{"formula": "adsorbed CH₃OH on a molybdenum (321) surface already covered with 1.2 ethylbenzene molecules per square nanometer", "case": "1.67 nm² cell, PhEt: ethylbenzene", "xc": "RPBE//rev-vdW-DF2", "remark": "the same calculation in rev-vdW-DF2 missed its lab check on clean surfaces; the clean surface's cell may differ in width", "weakening of adsorption relative to the clean surface (positive if weaker) [eV]": 0.26}
{"formula": "Ru(CO)₄ on the (0001) surface of ruthenium precovered with 10.1 oxygen atoms per nm²", "case": "1.59 nm² cell", "xc": "optB88-vdW//rev-vdW-DF2", "remark": "the same calculation in rev-vdW-DF2 missed its lab check on clean surfaces; a ligand is bound by another atom than usual; an adsorbed state may be short-lived; it may split as it lands; the clean surface's cell may differ in width", "weakening of adsorption relative to the clean surface (positive if weaker) [eV]": 1.30}